Calculations on Co incorporated on the Ga sublattice (Co_Ga) in monoclinic Ga2O3 (charge -1, spin 3/2, on the Ga site with 6 O at a mean 2.00 Å, about Cs symmetry, nucleus: Ga with 6 O at 1.89 to 2.12 Å, 3.02 Å from the atom with the most spin, mean of 2 alike) with PBEsol on HSE06 geometries (remark: the isotropic part lacks core polarization) yield an isotropic hf interaction constant a of ⁶⁹Ga of -17.6 MHz and a ⁶⁹Ga anisotropic hyperfine parameter b (A∥ = a + 2b) of 0.54 MHz.
With PBEsol on HSE06 geometries, we obtain for Na incorporated on the Ga sublattice (Na_Ga) in wurtzite GaN (P63mc) (charge +1, spin 3/2, about C3v symmetry, nucleus: Ga with 4 N at 1.93 to 1.94 Å, 1.94 Å from the atom with the most spin, mean of 6 alike) (remark: the isotropic part lacks core polarization) an isotropic hf interaction constant a of ⁶⁹Ga of -25.4 MHz and a ⁶⁹Ga anisotropic hyperfine parameter b (A∥ = a + 2b) of 0.69 MHz.